With GW (G0W0 from r²SCAN), we obtain for the Al1 Ga1 In2 Se6(010) surface [C2/c] (8.2 Å thick film) a computed band gap of 2.14 eV.

Calculations on a sheet of Hf3 Pt1 Se8 [C2/m] (2L) with HSE06+D3 yield a computed band gap of 1.12 eV.

With r²SCAN+SOC, we obtain for the (110) surface of MgRhPdZn [F-43m] (8.6 Å film) a computed band gap of 0.00 eV.

With DFT-PBEsol, we obtain for Al6 Co3 Ni1 W6 [P-6] a computed band gap of 0.00 eV.

With vdW-DF-cx, we obtain for the Al1 Ir2 Sr1 Ta1(100) surface [I-4m2] (6.3 Å thick film) a computed band gap of 0.00 eV.

With optB88-vdW, we obtain for Ca4 Cl4 O1 S3 [C2] a computed band gap of 1.01 eV.

With rev-vdW-DF2, we obtain for a (100) film of B1 C1 Pd1 Y1 (approximately 9 Å thick, indexed in the ordered unit cell, with Pt on the outermost Pd sites) a computed band gap of 0.00 eV.

With r²SCAN+D3(BJ), we obtain for a sheet of Hf1 S1 Se3 Zr1 [Cm] (3L) a computed band gap of 0.78 eV.

Calculations on a (11-20) film of C1 Mn2 Zn1 (approximately 8 Å thick, indexed in the ordered unit cell, with Cu on the outermost Mn sites) with DFT-r2SCAN yield a computed band gap of 0.00 eV.

With DFT-HSE06, we obtain for the Na2 Pt1 S2(010) surface [Immm] (6.6 Å thick film) a computed band gap of 2.48 eV.

With DFT-HSE06, we obtain for the (110) surface of ScHf4Rh5 [P4/mmm] (6.9 Å film) a computed band gap of 0.00 eV.

Calculations on a (100) film of Ca1 Cu4 Mg2 (approximately 8 Å thick, indexed in the ordered unit cell, with Ag on the outermost Cu sites) with DFT-HSE06 yield a computed band gap of 0.00 eV.

Calculations on the Al3 Zn1(110) surface [P4/mmm] (8.0 Å thick film) with HISS yield a computed band gap of 0.00 eV.

With HISS+SOC, we obtain for the Cs2 Sb1 Tl1(100) surface [Imm2] (11.5 Å thick film) a computed band gap of 0.50 eV.

With r²SCAN+SOC, we obtain for the (001) surface of TaNbC2 [I41/amd] (11.1 Å film) a computed band gap of 0.00 eV.

Calculations on the Ca3 Ir2 Zn3(001) surface [Cmcm] (14.8 Å thick film) with DFT-r2SCAN yield a computed band gap of 0.00 eV.

Calculations on a (001) film of MnO2 (about 10 Å thick, with S for the outermost O) with DFT-r2SCAN yield a computed band gap of 0.19 eV.

With DFT-HSE06, we obtain for the Ba5 Ga1 Zn4(101) surface [P4/mmm] (11.7 Å thick film) a computed band gap of 0.00 eV.

Calculations on the (010) surface of LiCaGaN2 [P21/c] (3.4 Å film) with PBEsol+D3 yield a computed band gap of 1.52 eV.

With DFT-PBEsol, we obtain for the ordered InP₀.₈Sb₀.₂(010) surface [Cm] (4.2 Å thick film) a computed band gap of 1.60 eV.

Calculations on the Sb4 Ta5(001) surface [I4/m] (7.0 Å thick film) with HISS yield a computed band gap of 0.00 eV.

Calculations on P4 Se3 Te1 Y4 [Cm] with DFT-HSE06 yield a computed band gap of 0.00 eV.

With r²SCAN+D3(BJ), we obtain for a sheet of Co2 Pd1 Se12 Ta4 [C2/m] (1 layer thick) a computed band gap of 0.00 eV.

Calculations on As1 S1 Si1 [P-1] with HSE06+D3 yield a computed band gap of 2.01 eV.